cubic intermetallic MgMoPt (F-43m, #216)
functional: r2SCAN meta-GGA
bandwidth of hyperbolic dispersion: 0.00 eV
chroma in the L*a*b* color space: 12
CIE L*: 87
CIELAB a*: -7
CIELAB yellow-blue coordinate b*: 10
smallest principal plasma frequency ħω_p: 3.56 eV

orthorhombic scandium nickel silicide ScNiSi2 (Cmcm, #63)
functional: r2SCAN meta-GGA
bandwidth of hyperbolic dispersion: 0.00 eV
chroma in the L*a*b* color space: 3
CIE L*: 75
CIELAB a*: -3
CIELAB yellow-blue coordinate b*: 1
smallest principal plasma frequency ħω_p: 3.68 eV

HfGeSe (P4/nmm)
functional: r2SCAN+rVV10
bandwidth of hyperbolic dispersion: 0.45 eV
chroma in the L*a*b* color space: 2
CIE L*: 70
CIELAB a*: -1
CIELAB yellow-blue coordinate b*: -2
smallest principal plasma frequency ħω_p: 1.11 eV

tetragonal intermetallic LuNi2In7 (I4/mmm, #139)
functional: r2SCAN meta-GGA
bandwidth of hyperbolic dispersion: 0.00 eV
chroma in the L*a*b* color space: 3
CIE L*: 82
CIELAB a*: 3
CIELAB yellow-blue coordinate b*: -1
smallest principal plasma frequency ħω_p: 4.05 eV

LiMgSn4 (I4/mcm)
functional: r2SCAN meta-GGA
bandwidth of hyperbolic dispersion: 0.00 eV
chroma in the L*a*b* color space: 6
CIE L*: 91
CIELAB a*: 1
CIELAB yellow-blue coordinate b*: 5
smallest principal plasma frequency ħω_p: 5.16 eV

tetragonal intermetallic LiAl3 (I4/mmm, #139)
functional: r2SCAN meta-GGA
bandwidth of hyperbolic dispersion: 0.00 eV
chroma in the L*a*b* color space: 3
CIE L*: 91
CIELAB a*: -2
CIELAB yellow-blue coordinate b*: -2
smallest principal plasma frequency ħω_p: 7.17 eV

cubic intermetallic LuMgRh2 (Fm-3m, #225)
functional: r2SCAN+rVV10
bandwidth of hyperbolic dispersion: 0.00 eV
chroma in the L*a*b* color space: 1
CIE L*: 76
CIELAB a*: 1
CIELAB yellow-blue coordinate b*: 1
smallest principal plasma frequency ħω_p: 5.67 eV

orthorhombic intermetallic SrCd3 (Cmcm, #63)
functional: r2SCAN meta-GGA
bandwidth of hyperbolic dispersion: 0.00 eV
chroma in the L*a*b* color space: 3
CIE L*: 82
CIELAB a*: 2
CIELAB yellow-blue coordinate b*: -2
smallest principal plasma frequency ħω_p: 3.91 eV